Computed values

formula & system & method & remark & result \\
\hline
h-BN & complex of a B vacancy and a H interstitial, at the measured lattice, charge -1, spin 1/2, about C2v symmetry, nucleus: B with 3 N at 1.44 to 1.45 Å, 3.78 Å from the atom with the most spin, mean of 2 alike & HSE & in a test radical the isotropic part was over 25% off the all-electron value & ¹¹B isotropic HFCC 5.16 MHz; ¹¹B anisotropic hyperfine constant b (A∥ = a + 2b) 0.77 MHz \\
tetragonal P4mm PbTiO3(001) ferroelectric capacitor with Pt(001) electrodes under short-circuit boundary conditions & 17 cation planes thick, ending in TiO2, fcc Pt strained to fit the film, abrupt single-domain model, with Hf in place of all the outermost cations at its top interface, polarized toward the top interface, planes counted from the interface that the polarization points away from & r²SCAN+rVV10 & not checked against measurements & average cation charge from Bader analysis in cation layer 1 2.23 e; average cation charge from Bader analysis in cation layer 2 1.43 e; average cation charge from Bader analysis in cation layer 3 2.28 e; average cation charge from Bader analysis in cation layer 4 1.42 e; average cation charge from Bader analysis in cation layer 5 2.28 e; average cation charge from Bader analysis in cation layer 6 1.42 e \\
PSG with a 1:8 P:Si atomic ratio (modeled as Si32P4O74) & reaction Si-O + H2O → Si-OH + H-O of one molecule with one Si-O bond, at one 1.65 Å bond picked for a low product, with the attacked Si bonded to 4 O, and the leaving O to 1 P and 1 Si at an angle of 130° to the bond, with the molecule beside it, before it reacts & r²SCAN+rVV10 & the glass is a bond-switching model & Bader charge on the attacked Si atom 3.27 e; AIM charge on the departing oxygen atom -1.58 e; QTAIM charge of the molecule's O atom -1.29 e; Bader charge on the transferred H atom 0.62 e \\
gaseous Zn(NHtBu) & name: (tert-butylamido)zinc & ωB97X-D3(BJ) & - & E_ZPE 3.740 eV \\